r2SCAN+rVV10 gives the reaction O-H* + Mo(cht)(CO)3 → O-Mo(CO)3(cht·H)* (Mo(cht)(CO)3 = tricarbonyl(cycloheptatriene)molybdenum) at a full inhibitor layer of acetic acid (bound by AcOH + OH* → C2H3O2* + H2O; 3.4 per nm²), less one molecule per cell, on amorphous SiO2 with 4.1 OH per nm² (1.45 nm² cell) (remark: not checked against measurements; one patch of a glass that a learned potential made; the slab has a lower form) an E_TS − E(separated reactants) of 0.37 eV, an energy barrier with respect to the adsorbed state of 1.15 eV, a change in transition-state energy on inhibition, inhibited minus uninhibited, most favourable site on each surface of 0.32 eV and an energy of the adsorbed products relative to the separated reactants of -0.40 eV.

optB88-vdW//r2SCAN+rVV10 predicts that the reaction [C6H5S]* + RuO4 → [C6H5S]ORuO3* at a full inhibitor layer of benzenethiol (bound by PhSH → C6H5S* + ½ H2; 5.4 per nm²), less one molecule per cell, on clean copper (111) surface (1.48 nm² cell) (remark: not checked against measurements; the top may be a constrained point on the way into the layer) has an E_TS − E(separated reactants) of 0.03 eV.

PBE0-D3(BJ) on r2SCAN+rVV10 geometries predicts that the reaction Si-N + HF → Si-F + H-N of one molecule with one Si-N bond in amorphous SiBCN network in which 8% of the atoms are hydrogen (simulation cell Si28B24N54C8H10) (at one 1.78 Å bond picked as typical, with the attacked Si bonded to 4 N, and the leaving N to 3 Si at angles of 111° and 122° to the bond) (remark: barely checked against measurements; the glass is a bond-switching model; this glass's gap and easiest reactions may be those of defects; probably about 0.2 eV too low, to judge by coupled cluster on molecules) has a TS energy (relative to the isolated molecule and bare glass) of 0.99 eV and a ΔE‡ relative to the molecule's lowest minimum beside the bond of 1.36 eV.

r2SCAN+rVV10 gives the reaction WCl5 → WCl4* + Cl* at a full inhibitor layer of aniline (bound by aniline → C6H6N* + ½ H2; 2.0 per nm²), less one molecule per cell, on clean tungsten (110) surface (1.48 nm² cell) (remark: not checked against measurements) an E_TS − E(separated reactants) of -6.32 eV, an energy barrier with respect to the adsorbed state of 0.25 eV and an energy of the adsorbed products relative to the separated reactants of -6.71 eV.

rev-vdW-DF2//r2SCAN+rVV10 predicts that the reaction Hf(NEtMe)4 → Hf(NEtMe)3* + NEtMe* (Hf(NEtMe)4 = tetrakis(ethylmethylamido)hafnium) at a full inhibitor layer of butylphosphonic acid (bound by BuPO3H2 → PC4H10O3* + ½ H2; 5.7 per nm²), less one molecule per cell, on clean ruthenium (0001) surface (1.57 nm² cell) (remark: not checked against measurements; a surface atom is drawn up, over an unknown barrier; from a constrained structure, not a true saddle; the reference layer relaxed to a lower form) has an E_TS − E(separated reactants) of 6.32 eV, an energy barrier with respect to the adsorbed state of 6.93 eV and a change in transition-state energy on inhibition, inhibited minus uninhibited, most favourable site on each surface of 8.64 eV.

r2SCAN+rVV10 gives the reaction [C6H4N3]* + Mo(CO)6 → [C6H4N3]Mo(CO)5* + CO at a full inhibitor layer of benzotriazole (bound by benzotriazole + NH2* → C6H4N3* + NH3; 3.4 per nm²) on amorphous Si3N4 with 4.3 NH2 and 4.3 NH per 100 Å² of surface (1.16 nm² cell) (remark: not checked against measurements; its edge-sharing tetrahedra may be unusually reactive; one patch of a glass that a learned potential made; other bonds change too; the slab has a lower form) an E_TS − E(separated reactants) of 1.08 eV, an energy barrier with respect to the adsorbed state of 1.72 eV, an energy of the adsorbed products relative to the separated reactants of 0.64 eV and a net reaction energy with reactants and products at infinite separation of 0.65 eV.

rev-vdW-DF2 on r2SCAN+rVV10 geometries gives the reaction Si-Si + NH3 → Si-NH2 + H-Si of one molecule with one Si-Si bond in hydrogenated amorphous SiC with 42 atomic percent hydrogen (simulated as Si40C44H60) (at one 2.31 Å bond picked as typical, with the attacked Si bonded to 1 H, 2 C and 1 Si, and the leaving Si to 2 C and 2 Si at angles of 103°, 113° and 114° to the bond) (remark: barely checked against measurements; the glass is a bond-switching model; other bonds change too; probably about 0.2 eV too low, to judge by coupled cluster on molecules) a TS energy (relative to the isolated molecule and bare glass) of 2.86 eV and a ΔE‡ relative to the molecule's lowest minimum beside the bond of 2.83 eV.

r2SCAN on r2SCAN+rVV10 geometries predicts that the reaction Si-OH + H2 → Si-H + H2O of one molecule with one Si-OH bond in amorphous Si36O75H6 cell representing SiO2 with one OH per six silicon atoms (at one 1.62 Å bond picked as typical, with the attacked Si bonded to 4 O, and the leaving O to 1 H and 1 Si at an angle of 116° to the bond) (remark: barely checked against measurements; the glass is a bond-switching model; probably about 0.2 eV too low, to judge by coupled cluster on molecules) has a TS energy (relative to the isolated molecule and bare glass) of 2.36 eV and a ΔE‡ relative to the molecule's lowest minimum beside the bond of 2.14 eV.

rev-vdW-DF2//r2SCAN+rVV10 predicts that the reaction O-H* + Hf(NMe2)4 → O-Hf(NMe2)3* + HNMe2 (Hf(NMe2)4 = tetrakis(dimethylamido)hafnium) at a full inhibitor layer of (dimethylamino)trimethylsilane (bound by SiMe3(NMe2) + H* → SiC3H9* + C2H7N; 3.4 per nm²) on amorphous InGaZnO4 with 6.9 OH per 100 Å² of surface (1.16 nm² cell) (remark: not checked against measurements; a surface atom is drawn up, over an unknown barrier; an unconfirmed saddle; one patch of a glass that a learned potential made; the slab has a lower form) has an E_TS − E(separated reactants) of 2.11 eV, an energy barrier with respect to the adsorbed state of 2.67 eV and a change in transition-state energy on inhibition, inhibited minus uninhibited, most favourable site on each surface of 3.74 eV.

r2SCAN+rVV10 predicts that the reaction [C2H5S]* + Hf(NMe2)4 → NMe2* + [C2H5S]Hf(NMe2)3 (Hf(NMe2)4 = tetrakis(dimethylamido)hafnium) at a full inhibitor layer of ethanethiol (bound by EtSH + OH* → C2H5S* + H2O; 3.3 per nm²) on amorphous HfO2 with 6.7 OH per nm² (1.19 nm² cell) (remark: not checked against measurements; from a constrained structure, not a true saddle; one patch of a glass that a learned potential made; the products lie above the transition state) has an E_TS − E(separated reactants) of -0.18 eV.

r2SCAN+rVV10 predicts that the reaction MoCp2H2 → MoH(C5H5)2* + H* (MoCp2H2 = bis(cyclopentadienyl)dihydridomolybdenum) at a full inhibitor layer of acetic acid (bound by AcOH → C2H3O* + O* + ½ H2; 3.9 per nm²) on bare Mo(110) (1.54 nm² cell) (remark: not checked against measurements; a higher saddle may lie on the way; a spectator ligand has slipped on or left its metal) has an E_TS − E(separated reactants) of -0.07 eV, an energy barrier with respect to the adsorbed state of 0.05 eV and a change in transition-state energy on inhibition, inhibited minus uninhibited, most favourable site on each surface of 3.20 eV.

r2SCAN+rVV10 gives the reaction O-[C4H12NSi]* + Hf(NMe2)4 → O-Hf(NMe2)3* + [C4H12NSi]NMe2* (Hf(NMe2)4 = tetrakis(dimethylamido)hafnium) at a full inhibitor layer of bis(dimethylamino)dimethylsilane (bound by SiMe2(NMe2)2 + H* → SiC4H12N* + C2H7N; 2.0 per nm²), less one molecule per cell, on amorphous TiO2 with 4.1 OH per 100 Å² of surface (1.46 nm² cell) (remark: not checked against measurements; from a constrained structure, not a true saddle; one patch of a glass that a learned potential made; the true top may be higher) an E_TS − E(separated reactants) of -0.19 eV and an energy barrier with respect to the adsorbed state of 1.84 eV.

optB88-vdW//r2SCAN+rVV10 predicts that the reaction RuO4 → RuO3* + O* at a full inhibitor layer of CF3COOH (bound by CF3COOH → C2O2F3* + ½ H2; 5.6 per nm²) on TiN (100), bare (1.78 nm² cell) (remark: not checked against measurements; other bonds change too; the inhibitors move aside, over an unknown barrier; the top may be a constrained point on the way into the layer) has an E_TS − E(separated reactants) of 1.83 eV and a change in transition-state energy on inhibition, inhibited minus uninhibited, most favourable site on each surface of 7.89 eV.

PBE0-D3(BJ) on r2SCAN+rVV10 geometries predicts that the reaction Si-CH3 + NH3 → Si-NH2 + CH4 of one molecule with one Si-CH3 bond in amorphous Si36N22C28H54 (SiCN:H, [H] = 39 at.%) (at one 1.86 Å bond picked for a low transition state, with the attacked Si bonded to 2 N and 2 C, and the leaving C to 3 H and 1 Si at angles of 110°, 111° and 112° to the bond) (remark: barely checked against measurements; the glass is a bond-switching model; probably about 0.2 eV too low, to judge by coupled cluster on molecules) has a TS energy (relative to the isolated molecule and bare glass) of 1.72 eV and a ΔE‡ relative to the molecule's lowest minimum beside the bond of 2.09 eV.

RPBE//r2SCAN+rVV10 predicts that the reaction WCl5 → WCl4* + Cl* on clean cobalt (0001) surface (0.84 nm² cell) (remark: r2SCAN+rVV10 missed its lab check on barriers) has an E_TS − E(separated reactants) of -1.46 eV.

r2SCAN on r2SCAN+rVV10 geometries predicts that the reaction Si-O + CH3OH → Si-OCH3 + H-O of one molecule with one Si-O bond in methyl-terminated OSG (SiCOH) with Me/Si ≈ 0.67 (Si27C18O45H54 cell) (mean over 3 typical bonds) (remark: barely checked against measurements; the glass is a bond-switching model; probably about 0.2 eV too low, to judge by coupled cluster on molecules) has a TS energy (relative to the isolated molecule and bare glass) of 1.64 eV and a ΔE‡ relative to the molecule's lowest minimum beside the bond of 1.83 eV.

r2SCAN on r2SCAN+rVV10 geometries predicts that the reaction Si-C + HF → Si-F + H-C of one molecule with one Si-C bond in amorphous SiOCN network in which 11% of the atoms are hydrogen (simulation cell Si40O40N18C10H14) (at one 1.98 Å bond picked for a low product, with the attacked Si bonded to 3 O and 1 C, and the leaving C to 2 H and 2 Si at angles of 101°, 102° and 140° to the bond) (remark: barely checked against measurements; the glass is a bond-switching model; probably about 0.2 eV too low, to judge by coupled cluster on molecules) has a TS energy (relative to the isolated molecule and bare glass) of 0.93 eV and a ΔE‡ relative to the molecule's lowest minimum beside the bond of 1.33 eV.

HSE06-D3(BJ)//r2SCAN+rVV10 predicts that the reaction [C5H7O2]* + Ru(tmm)(CO)3 → [C5H7O2]Ru(tmm)(CO)2* + CO (Ru(tmm)(CO)3 = tricarbonyl(trimethylenemethane)ruthenium) at a full inhibitor layer of acetylacetone (enol) (bound by Hacac + OH* → C5H7O2* + H2O; 3.0 per nm²) on hydroxylated monoclinic ZrO2(-111), with 4.5 bridging OH per nm² (1.33 nm² cell) (remark: not checked against measurements; from a constrained structure, not a true saddle) has an E_TS − E(separated reactants) of 4.67 eV and an energy barrier with respect to the adsorbed state of 5.17 eV.

optB88-vdW//r2SCAN+rVV10 predicts that the reaction aniline → NHPh* + H* (by N-H scission) on a-MoO3 with 4.1 OH/nm² (Mo native oxide model) (1.46 nm² cell) (remark: r2SCAN+rVV10 missed its lab check on barriers; a spin crossing wasn't calculated; its electronic state is in doubt; one patch of a glass that a learned potential made; the path was followed in a higher electronic state) has an E_TS − E(separated reactants) of 0.26 eV.

rev-vdW-DF2//r2SCAN+rVV10 predicts that the reaction Mo(CO)6 → Mo(CO)5* + CO at a full inhibitor layer of (dimethylamino)dimethyl(octyl)silane (bound by SiMe2(nOct)(NMe2) + H* → SiC10H23* + C2H7N; 2.7 per nm²) on amorphous Al2O3 with 7.2 OH per 100 Å² of surface (1.11 nm² cell) (remark: not checked against measurements; from a constrained structure, not a true saddle; one patch of a glass that a learned potential made; the slab has a lower form) has an E_TS − E(separated reactants) of 5.86 eV and an energy barrier with respect to the adsorbed state of 6.57 eV.

HSE06-D3(BJ)//r2SCAN+rVV10 gives the reaction [C4H9O3P]H* + Hf(NMe2)4 → [C4H9O3P]Hf(NMe2)3* + HNMe2 (Hf(NMe2)4 = tetrakis(dimethylamido)hafnium) at a full inhibitor layer of butylphosphonic acid (bound by BuPO3H2 + OH* → PC4H10O3* + H2O; 5.6 per nm²) on native copper oxide modeled as Cu2O(100) with 5.6 bridging OH nm⁻² (1.43 nm² cell) (remark: not checked against measurements; from a constrained structure, not a true saddle) an E_TS − E(separated reactants) of 5.23 eV and an energy barrier with respect to the adsorbed state of 5.79 eV.

rev-vdW-DF2//r2SCAN+rVV10 predicts that the reaction MoF6 → MoF4* + F* + F* (in which further bonds part too) on TiC (100), bare (1.21 nm² cell) (remark: r2SCAN+rVV10 missed its lab check on barriers; a lower path may exist; other bonds change too; the saddle covers only part of the step; the saddle may be that of another motion) has an E_TS − E(separated reactants) of -2.93 eV and a largest step barrier relative to a minimum on the path of 0.01 eV.

rev-vdW-DF2 on r2SCAN+rVV10 geometries predicts that the reaction Si-O + H2O → Si-OH + H-O of one molecule with one Si-O bond in phosphorus-doped oxide (PSG) with 1 P per 8 Si (Si32P4O74 cell) (at one 1.62 Å bond picked for a low transition state, with the attacked Si bonded to 4 O, and the leaving O to 2 Si at an angle of 132° to the bond) (remark: barely checked against measurements; the glass is a bond-switching model; probably about 0.2 eV too low, to judge by coupled cluster on molecules) has a TS energy (relative to the isolated molecule and bare glass) of 0.24 eV and a ΔE‡ relative to the molecule's lowest minimum beside the bond of 0.73 eV.

r2SCAN on r2SCAN+rVV10 geometries gives the reaction Si-O + NH3 → Si-NH2 + H-O of one molecule with one Si-O bond in fluorine-doped silicate glass (SiOF) with 7 at% F (Si36F8O68 supercell) (at one 1.63 Å bond picked for a low transition state and for a low product, with the attacked Si bonded to 4 O, and the leaving O to 2 Si at an angle of 123° to the bond) (remark: barely checked against measurements; the glass is a bond-switching model; probably about 0.2 eV too low, to judge by coupled cluster on molecules) a TS energy (relative to the isolated molecule and bare glass) of 0.61 eV.